* Ni2GeSi in Pmc21: MACE-MPA-0 (machine-learned potential) V/N 12.9 A^3/atom
* orthorhombic tantala in Pmmn, no. 59, nitrogen atom occupying an oxygen lattice site (site 3 of 3), 5% N substitution: DFT (PBE) length of lattice vector a 3.864 Å, length of lattice vector b 13.21 Å, cell length c 3.903 Å, avg. dopant–NN distance (2 neighbors) 1.948 Å, volume change per atom 0.460 %